At the DFT-r2SCAN level, LaScPt2Al in I-4m2 shows an occupation n_5d per La atom of 2.0, a band center ε_5d − EF of occupied La states of -2.64 eV, an occupation n_4f per La atom of 0.2, a band center ε_4f − EF of occupied La states of -2.18 eV, an occupation n_3d per Sc atom of 1.8 and a band center ε_3d − EF of occupied Sc states of -2.69 eV.
According to DFT-r2SCAN, NbRhIrCu in F4̄3m, No. 216 has an occupation n_3d per Cu atom of 9.7 and a band center ε_3d − EF of occupied Cu states of -2.75 eV.
According to DFT-r2SCAN, Pd(PO₄)(OH) in P1̄, No. 2 has an occupation n_2p per O atom of 4.9 and an occupied O 2p band centre relative to the VBM of -3.48 eV.
At the DFT-r2SCAN level, GaNb₂F₁₁ in Ibam, No. 72 shows an occupation n_2p per F atom of 5.5 and an occupied F 2p band centre relative to the VBM of -4.07 eV.
According to DFT-r2SCAN, Sc₂PtCu₂ in Immm, No. 71 has an occupation n_3d per Sc atom of 1.9, a band center ε_3d − EF of occupied Sc states of -2.38 eV, an occupation n_5d per Pt atom of 9.1, a band center ε_5d − EF of occupied Pt states of -3.62 eV, an occupation n_3d per Cu atom of 9.7 and a band center ε_3d − EF of occupied Cu states of -3.51 eV.
According to r2SCAN+rVV10, C₅H₁₀N₂O₂ in P2₁/c, No. 14 has an occupation n_2p per C atom of 2.6, an occupied C 2p band centre relative to the VBM of -4.44 eV, an occupation n_1s per H atom of 0.6, an occupied H 1s band centre relative to the VBM of -5.28 eV, an occupation n_2p per O atom of 4.7 and an occupied O 2p band centre relative to the VBM of -2.70 eV.
According to DFT-r2SCAN, La₃Ni₂Al₇ in R3̄m, No. 166 has an occupation n_5d per La atom of 2.4, a band center ε_5d − EF of occupied La states of -2.03 eV, an occupation n_4f per La atom of 0.2, a band center ε_4f − EF of occupied La states of -1.33 eV, an occupation n_3d per Ni atom of 8.9 and a band center ε_3d − EF of occupied Ni states of -1.83 eV.
According to r2SCAN+rVV10, Tl₃Pu₂TiTe₆ in C2/m, No. 12 has an occupation n_3d per Ti atom of 2.7, an occupied Ti 3d band centre relative to the VBM of -1.84 eV, an occupation n_5s per Te atom of 1.7, an occupied Te 5s band centre relative to the VBM of -11.09 eV, an occupation n_5p per Te atom of 4.4 and an occupied Te 5p band centre relative to the VBM of -2.60 eV.
At the DFT-r2SCAN level, TiMnPt₂Ga₂ in P3̄m1, No. 164 shows an occupation n_4s per Ga atom of 1.2, a band center ε_4s − EF of occupied Ga states of -7.43 eV, an occupation n_4p per Ga atom of 2.5 and a band center ε_4p − EF of occupied Ga states of -3.91 eV.
At the DFT-r2SCAN level, HfCoZnAl in F4̄3m, No. 216 shows an occupation n_5d per Hf atom of 3.6, a band center ε_5d − EF of occupied Hf states of -2.76 eV, an occupation n_3d per Co atom of 7.9, a band center ε_3d − EF of occupied Co states of -2.10 eV, an occupation n_3d per Zn atom of 9.9 and a band center ε_3d − EF of occupied Zn states of -8.14 eV.
According to DFT-r2SCAN, Ga₂GeO₄F₂ in Pnma, No. 62 has an occupation n_4p per Ge atom of 0.9, an occupied Ge 4p band centre relative to the VBM of -3.83 eV, an occupation n_2p per O atom of 5.0, an occupied O 2p band centre relative to the VBM of -2.24 eV, an occupation n_2p per F atom of 5.5 and an occupied F 2p band centre relative to the VBM of -3.12 eV.
According to DFT-r2SCAN, Ba5Al5Bi in P-6m2 has an occupation n_5p per Ba atom of 6.0, a band center ε_5p − EF of occupied Ba states of -14.49 eV, an occupation n_3p per Al atom of 2.7, an occupation n_6s per Bi atom of 1.8, a band center ε_6s − EF of occupied Bi states of -10.57 eV and an occupation n_6p per Bi atom of 4.8.
At the r2SCAN+rVV10 level, TaSeS in P3̄m1, No. 164 shows an occupation n_5d per Ta atom of 3.8, an occupation n_4p per Se atom of 4.3, a band center ε_4p − EF of occupied Se states of -3.09 eV, an occupation n_3p per S atom of 4.4 and a band center ε_3p − EF of occupied S states of -3.63 eV.
At the r2SCAN+rVV10 level, Cs₂Cu₂AuBr₆ in C2/m, No. 12 shows an occupation n_5p per Cs atom of 6.0, a band center ε_5p − EF of occupied Cs states of -8.05 eV, an occupation n_3d per Cu atom of 9.7, a band center ε_3d − EF of occupied Cu states of -1.62 eV, an occupation n_5d per Au atom of 9.6 and a band center ε_5d − EF of occupied Au states of -3.53 eV.
According to r2SCAN+U, Ba₃CuSb₂O₉ in Cc, No. 9 has an occupation n_5p per Ba atom of 5.9, an occupied Ba 5p band centre relative to the VBM of -10.72 eV, an occupation n_3d per Cu atom of 9.2, an occupied Cu 3d band centre relative to the VBM of -3.32 eV, an occupation n_5s per Sb atom of 0.7 and an occupied Sb 5s band centre relative to the VBM of -8.26 eV.
At the r2SCAN+U level, Ba₃Zr₂MoO₉ in C2/m, No. 12 shows an occupation n_5p per Ba atom of 5.9, an occupied Ba 5p band centre relative to the VBM of -11.96 eV, an occupation n_4d per Zr atom of 1.8, an occupied Zr 4d band centre relative to the VBM of -4.15 eV, an occupation n_4d per Mo atom of 3.7 and an occupied Mo 4d band centre relative to the VBM of -3.73 eV.